Calculated properties

RPBE ΔSCF on r²SCAN+rVV10 geometries run on 1 ML H(fcc)/Ru(0001), N atom (in C8H23N2Si; bonded to 2 C and Si) of reacted SiH2(NEt2)2 (turned into C8H23N2Si (with H from the slab, on Ru)), coverage 0.63 per nm² (remark: its lab check passed, but had no case like this; other products may be lower) finished: core-level N 1s binding energy (from the Fermi level, calibrated to one measured line) = 398.54 eV
PBEsol ΔSCF on r²SCAN+rVV10 geometries run on surface-hydroxylated m-HfO2(-111) (2.3 OH_t and 2.3 OH_br per nm²), N atom (in C10H24N3W; bonded to C and W) of the adsorbed product of the step O-H* + W(NtBu)2(NMe2)2 → O-W(NtBu)2(NMe2)* + HNMe2, coverage 0.76 per nm² (remark: its lab check passed, but had no case like this; the product may have lower forms) finished: core-level N 1s binding energy (from the vacuum level of the adsorbate-free surface, calibrated to one measured line) = 402.51 eV
PBEsol ΔSCF on r²SCAN+rVV10 geometries run on α-cristobalite SiO2(101) with 2.4 OSiMe3 and 2.4 OH per nm², N atom (in a molecule with no bond to the surface; bonded to 2 C and Zr; one of 3 alike) of intact adsorbed ZrCp(NMe2)3, coverage 0.61 per nm² (remark: its lab check passed, but had no case like this; one of several forms of this termination) finished: core-level N 1s binding energy (from the vacuum level of the adsorbate-free surface, calibrated to one measured line) = 402.21 eV
r²SCAN ΔSCF on r²SCAN+rVV10 geometries run on clean InP(110) surface, N atom (bonded to P and 3 In of the surface) of reacted NF3 (split into N (on In and P), 2 × F (on P) and F (on In)), coverage 0.68 per nm² (remark: its lab check passed, but had no case like this; other products may be lower) finished: core-level N 1s binding energy (from the vacuum level of the adsorbate-free surface, calibrated to one measured line) = 402.07 eV
HSE06 ΔSCF on r²SCAN+rVV10 geometries run on β-Si3N4(0001) termination carrying 6.0 NH2 + 6.0 NH per nm², surface N atom (bonded to H and Si, and to Si of the adsorbate; accepting an H bond from N, donating an H bond to N; 0.1 Å above the adsorbate-free surface's top heavy atom) beside the adsorbed product of the step N-H* + SiH(NMe2)3 → N-Si(NMe2)3* + H2, coverage 0.67 per nm² (remark: its lab check passed, but had no case like this; the product may have lower forms) finished: core-level N 1s binding energy (from the vacuum level of the adsorbate-free surface, calibrated to one measured line) = 401.25 eV, core-level N 1s binding-energy shift (relative to the substrate's own line) = 0.81 eV
PBEsol ΔSCF on r²SCAN geometries run on (010)-oriented monoclinic HfO2 between two (001)-oriented TiN electrodes, N atom (bonded to 5 Ti at 2.10 to 2.18 Å and 1 Hf at 2.17 Å; 3.0 Å from the defect's centre; in the electrode's outer plane) at an N vacancy (in the electrode's outer plane) in a stack (remark: atoms' shifts narrowly missed their lab check; one small model of the interface; the stack has a lower, rebuilt form) finished: core-level N 1s binding energy (from the Fermi level, calibrated to one measured line) = 397.59 eV, core-level N 1s binding-energy shift (relative to the mean line inside the electrode without the defect) = 0.33 eV, initial-state part of the N 1s shift (relative to the mean line inside the electrode without the defect) = 0.20 eV, final-state (screening) part of the N 1s shift (relative to the mean line inside the electrode without the defect) = 0.13 eV
HSE06 ΔSCF on r²SCAN+rVV10 geometries run on clean Si(100)-p(2×2) surface with asymmetric dimers, N atom (bonded to 2 C and Si, and to Si of the surface; one of 2 alike) of intact adsorbed SiH2(NEt2)2, coverage 0.42 per nm² (remark: its lab check passed, but had no case like this; partly dissociated, with a bond stretched by over 18%; at best metastable, as a reacted form is lower) finished: core-level N 1s binding energy (from the vacuum level of the adsorbate-free surface, calibrated to one measured line) = 403.99 eV
HSE06 ΔSCF on r²SCAN+rVV10 geometries run on hydroxylated (0001)-oriented α-Al2O3 slab with 5.1 singly coordinated and 5.1 bridging OH groups per nm², N atom (bonded to 2 H and C, and to Al of the surface; donating an H bond to O) of intact adsorbed aniline, coverage 0.73 per nm² (remark: at best metastable, as a reacted form is lower; a bond of the surface opens) finished: core-level N 1s binding energy (from the vacuum level of the adsorbate-free surface, calibrated to one measured line) = 406.68 eV
RPBE ΔSCF on r²SCAN+rVV10 geometries run on clean c-TaN(100) with a distorted structure, surface N atom (bonded to 4 Ta, and to Sn of the adsorbate; 0.3 Å above the adsorbate-free surface's top heavy atom) beside intact adsorbed Sn(NMe2)4, coverage 0.65 per nm² (remark: its lab check passed, but had no case like this; the thin slab distorts; the surface is metastable, as it has a lower form; the slab is probably too thin, so it may be 0.4 eV off; at best metastable, as a reacted form is lower) finished: core-level N 1s binding energy (from the Fermi level, calibrated to one measured line) = 397.93 eV, core-level N 1s binding-energy shift (relative to the substrate's own line) = -0.52 eV
r²SCAN ΔSCF on r²SCAN+rVV10 geometries run on bare W(110), N atom (bonded to 2 C and Ta, and to W of the surface; one of 3 alike) of intact adsorbed Ta(NMe2)5, coverage 0.88 per nm² (remark: its lab check passed, but had no case like this; partly dissociated, with a bond stretched by over 18%; at best metastable, as a reacted form is lower) finished: core-level N 1s binding energy (from the Fermi level, calibrated to one measured line) = 398.54 eV
RPBE ΔSCF on r²SCAN+rVV10 geometries run on NH/TiN(111) (1 ML, bulk-continuation N sites), surface N atom (bonded to 3 Ti, and to Ti of the adsorbate; 0.2 Å above the adsorbate-free surface's top heavy atom) beside the adsorbed product of the step N-Ti(C5H5)(NMe2)2* + NH3 → N-Ti(C5H5)(NH2)(NMe2)* + HNMe2 (earlier: TiCp(NMe2)3 binds at N-H and loses NMe2 as HNMe2), coverage 1.08 per nm² (remark: its lab check passed, but had no case like this; an idealized termination; the product may have lower forms) finished: core-level N 1s binding energy (from the Fermi level, calibrated to one measured line) = 396.16 eV, core-level N 1s binding-energy shift (relative to the substrate's own line) = -1.06 eV
RPBE ΔSCF on r²SCAN+rVV10 geometries run on uncovered (111) face of iridium, N atom (bonded to C and W) of intact adsorbed W(NtBu)2(NMe2)2, coverage 0.63 per nm² (remark: its lab check passed, but had no case like this; a charge-transfer final state, so the main line may lie higher) finished: core-level N 1s binding energy (from the Fermi level, calibrated to one measured line) = 396.67 eV
HSE06 ΔSCF on r²SCAN+rVV10 geometries run on TiO2(101) (anatase, clean surface), N atom (bonded to 2 C, and to Ti of the surface) of intact adsorbed pyridine, coverage 0.86 per nm² finished: core-level N 1s binding energy (from the vacuum level of the adsorbate-free surface, calibrated to one measured line) = 405.25 eV
RPBE ΔSCF on r²SCAN+rVV10 geometries run on bare Cu(110), N atom (in NH2; bonded to 2 H, and to 2 Cu of the surface; one of 2 alike) of the adsorbed product of the step N2H4 → NH2* + NH2* (N2H4 dissociates at its N-N bond), coverage 0.93 per nm² (remark: the product may have lower forms) finished: core-level N 1s binding energy (from the Fermi level, calibrated to one measured line) = 397.74 eV
HSE06 ΔSCF run on a-Al2O3/a-In3GaZn2O8 stack, added N atom (bonded to 1 H at 1.03 Å and 3 O at 1.34 to 1.39 Å; 0.9 Å into the amorphous In3GaZn2O8 from the interface) at an O vacancy with added NH (charge +6; 0.6 Å into the amorphous In3GaZn2O8 from the interface) in a stack (remark: atoms' shifts narrowly missed their lab check; one small model of the interface; includes a wider rearrangement of the stack; an unsure alignment; atoms move off their sites; the passivant doesn't stay bonded at the defect) finished: core-level N 1s binding energy (from the valence band maximum of amorphous In3GaZn2O8, calibrated to one measured line) = 405.63 eV
PBEsol ΔSCF on r²SCAN+rVV10 geometries run on clean p(2×2)-reconstructed Si0.5Ge0.5(100) surface with asymmetric dimers, N atom (in FN; bonded to F, and to Si and Ge of the surface) of reacted NF3 (split into FN (on Ge and Si), F (on Si) and F (on Ge)), coverage 0.82 per nm² (remark: one random arrangement of the alloy; other products may be lower; less sure, as electrons probably drifted into a level that the hole pulls down) finished: core-level N 1s binding energy (from the vacuum level of the adsorbate-free surface, calibrated to one measured line) = 403.75 eV
r²SCAN ΔSCF on HSE06 geometries run on amorphous InGaZnO4 with an amorphous SiO2 overlayer (model #2), added N atom (bonded to 1 H at 1.01 Å and 2 Si at 1.69 to 1.70 Å; 5.9 Å into the amorphous SiO2 from the other interface) at an O vacancy with added NH (charge 0; 6.3 Å into the amorphous SiO2 from the interface) in a stack (remark: atoms' shifts narrowly missed their lab check; one small model of the interface) finished: core-level N 1s binding energy (from the valence band maximum of amorphous InGaZnO4, calibrated to one measured line) = 396.46 eV
HSE06 ΔSCF on r²SCAN+rVV10 geometries run on OH-terminated m-ZrO2(-111) (4.5 bridging OH nm⁻²), N atom (in C12H29N3Ta; bonded to C and Ta, and to Zr of the surface) of the adsorbed product of the step O-H* + Ta(NtBu)(NEt2)3 → O-Ta(NtBu)(NEt2)2* + HNEt2, coverage 0.75 per nm² (remark: its lab check passed, but had no case like this; the product may have lower forms) finished: core-level N 1s binding energy (from the vacuum level of the adsorbate-free surface, calibrated to one measured line) = 401.01 eV
PBEsol ΔSCF on HSE06 geometries run on SiO2 on the {0001} faces of 4H-SiC, added N atom (bonded to 2 H at 1.01 Å and 1 C at 1.47 Å; 0.7 Å into the amorphous SiO2 from the interface at the C face (000-1) of 4H-SiC) at a C dangling bond (backed by three Si) with added NH2 (charge 0; 0.6 Å into the amorphous SiO2 from the interface at the C face (000-1) of 4H-SiC) in a stack (remark: atoms' shifts narrowly missed their lab check; one small model of the interface) finished: core-level N 1s binding energy (from the valence band maximum of 4H-SiC, calibrated to one measured line) = 397.26 eV
HSE06 ΔSCF on r²SCAN+rVV10 geometries run on amorphous InGaZnO4 surface with OH at an areal density of 6.9 nm⁻², N atom (in C6H19N3OTa; bonded to 2 C and Ta; one of 2 alike) of the adsorbed product of the step O-Ta(NMe2)4* + H2O → O-Ta(NMe2)3(OH)* + HNMe2 (earlier: Ta(NMe2)5 binds at O-H and loses NMe2 as HNMe2), coverage 0.86 per nm² (remark: its lab check passed, but had no case like this; one small patch, and a learned potential made the glass; the surface is metastable, as it has a lower form; the product may have lower forms) finished: core-level N 1s binding energy (from the vacuum level of the adsorbate-free surface, calibrated to one measured line) = 402.77 eV
r²SCAN ΔSCF on r²SCAN+rVV10 geometries run on bare Co(0001), N atom (in C6H14N; bonded to 2 C, and to 2 Co of the surface) of the adsorbed product of the step SiH3(NiPr2) → SiH3* + NiPr2*, coverage 1.19 per nm² (remark: its lab check passed, but had no case like this; the product may have lower forms) finished: core-level N 1s binding energy (from the Fermi level, calibrated to one measured line) = 397.55 eV
PBEsol ΔSCF on r²SCAN+rVV10 geometries run on hydroxylated hexagonal La2O3(0001) (10.0 OH/nm²), N atom (in C7H11HfN; bonded to 2 C and Hf; accepting 2 H bonds from O) of the adsorbed product of the step O-H* + O-Hf(C5H5)(NMe2)2* → (O)2Hf(C5H5)(NMe2)* + HNMe2 (earlier: HfCp(NMe2)3 binds at O-H and loses NMe2 as HNMe2), coverage 0.83 per nm² (remark: its lab check passed, but had no case like this; one of several forms of this termination; the surface is metastable, as it has a lower form; the product may have lower forms; a little less sure, as it converged slowly) finished: core-level N 1s binding energy (from the vacuum level of the adsorbate-free surface, calibrated to one measured line) = 402.09 eV
PBEsol ΔSCF on r²SCAN+rVV10 geometries run on clean Ge(100)-p(2×2) surface with asymmetric dimers, N atom (in C6H18N3Sn; bonded to 2 C and Sn) of the adsorbed product of the step Sn(NMe2)4 → Sn(NMe2)3* + NMe2*, coverage 0.78 per nm² (remark: its lab check passed, but had no case like this; the product may have lower forms) finished: core-level N 1s binding energy (from the vacuum level of the adsorbate-free surface, calibrated to one measured line) = 403.41 eV
LAK ΔSCF on r²SCAN geometries run on amorphous Al2O3 capacitor with TaN(001) electrodes and 4.8 excess O atoms per nm², N atom (bonded to 4 Ta at 2.06 to 2.38 Å and 1 La at 2.48 Å; bonded to the added La; in the electrode's outer plane) at La on Ta's site (0.8 Å outside the electrode's outer plane) in a stack (remark: atoms' shifts narrowly missed their lab check; one small model of the interface; the stack has a lower, rebuilt form; includes a wider rearrangement of the stack; atoms move off their sites) finished: core-level N 1s binding energy (from the Fermi level, calibrated to one measured line) = 396.92 eV, core-level N 1s binding-energy shift (relative to the mean line inside the electrode without the defect) = -1.18 eV
PBEsol ΔSCF on r²SCAN+rVV10 geometries run on clean AlN(10-10) surface, N atom (in C10H24N3W; bonded to 2 C and W, and to Al of the surface) of reacted W(NtBu)2(NMe2)2 (split into C10H24N3W (on Al and N) and C2H6N (on Al)), coverage 0.59 per nm² (remark: its lab check passed, but had no case like this; other products may be lower) finished: core-level N 1s binding energy (from the vacuum level of the adsorbate-free surface, calibrated to one measured line) = 404.11 eV, core-level N 1s binding-energy shift (relative to the substrate's own line) = 2.76 eV
r²SCAN ΔSCF run on amorphous ZrO2 capacitor with TiN(001) electrodes and 5.2 excess O atoms per nm², N atom (bonded to 6 Ti at 2.12 to 2.27 Å; 2.9 Å from the defect's centre; 2.2 Å into the electrode from the electrode's outer plane) at O on N's site (in the electrode's outer plane) in a stack (remark: atoms' shifts narrowly missed their lab check; one small model of the interface) finished: core-level N 1s binding energy (from the Fermi level, calibrated to one measured line) = 396.95 eV, core-level N 1s binding-energy shift (relative to the mean line inside the electrode without the defect) = -0.33 eV
PBEsol ΔSCF on r²SCAN+rVV10 geometries run on uncovered (111) face of palladium, N atom (bonded to 2 C and Si, and to Pd of the surface; one of 2 alike) of intact adsorbed SiMe2(NMe2)2, coverage 0.95 per nm² (remark: its lab check passed, but had no case like this) finished: core-level N 1s binding energy (from the Fermi level, calibrated to one measured line) = 399.20 eV
PBEsol ΔSCF on r²SCAN+rVV10 geometries run on hydroxyl-covered wurtzite-type ZnO(0001) bearing 5.6 bridge-bonded OH groups per square nanometer, N atom (in C7H19N2Sn; bonded to 2 C and Sn, and to Zn of the surface; one of 2 alike) of the adsorbed product of the step O-H* + Sn(iPr)(NMe2)3 → O-Sn(iPr)(NMe2)2* + HNMe2, coverage 0.92 per nm² (remark: its lab check passed, but had no case like this; the slab has an unscreened polarization field; the slab's own field lowers the top's lines by roughly 0.2 eV against the substrate's; the product may have lower forms) finished: core-level N 1s binding energy (from the vacuum level of the adsorbate-free surface, calibrated to one measured line) = 401.59 eV
PBEsol ΔSCF on r²SCAN+rVV10 geometries run on clean MgO(100) surface, N atom (bonded to 2 C and Zr, and to Mg of the surface; N-C 1.46 Å, N-Zr 2.17 Å, N-surface Mg 2.29 Å; one of 2 alike) of intact adsorbed Zr(NMe2)4, coverage 0.71 per nm² (remark: its lab check passed, but had no case like this) finished: core-level N 1s binding energy (from the vacuum level of the adsorbate-free surface, calibrated to one measured line) = 402.48 eV
HSE06 ΔSCF on r²SCAN+rVV10 geometries run on clean In0.5Ga0.5As(110) surface, N atom (bonded to 2 C, and to Ga of the surface) of intact adsorbed pyridine, coverage 0.69 per nm² (remark: its lab check passed, but had no case like this; the alloy is an ordered stand-in; less sure, as electrons probably drifted into a level that the hole pulls down) finished: core-level N 1s binding energy (from the vacuum level of the adsorbate-free surface, calibrated to one measured line) = 404.85 eV